DFT results

Task: estimate the PBE result for Al3In (Pm-3m) (remark: without LO-TO splitting).
Answer: highest-frequency Γ mode without LO–TO splitting 237 cm-1

Task: estimate the PBEsol result for CuRh2Se4 (Fd-3m) (+1% biaxial strain in the (110) plane, other dimensions held) (remark: doubtful: the average over energy may be far from the value at the Fermi level itself, and can even change the other way).
Answer: density of states within about 0.4 eV of the Fermi energy 0.447 states/eV per atom

In experiments on LiGaO2 (Pna21), the band gap is 5.2 eV.
Q: What does LDA give for LiGaO<sub>2</sub> (lithium gallate) (P3m1)?
A: The calculated minimum direct band gap is 0.671 eV.

Task: estimate the LDA result for GeSi<sub>3</sub>C<sub>3</sub>Sn (Pm) (at 7.5 GPa).
Answer: mean atomic volume 13 Å3/atom